* clean (100)-oriented TiN surface, methanesulfonic acid adsorbed, 1.16 nm² cell: r2SCAN+rVV10 d_min(O_molecule–Ti_surface) 2.34 angstrom, total Bader charge of the adsorbed molecule -0.06 e
* a-TiO2 with an OH site density of 4.1 sites/nm², tricarbonyl(cycloheptatriene)molybdenum adsorbed, 1.46 nm² cell: r2SCAN+rVV10 (remark: one patch of a glass that a learned potential made) d_min(O_molecule–Ti_surface) 2.25 angstrom, total Bader charge of the adsorbed molecule 0.03 e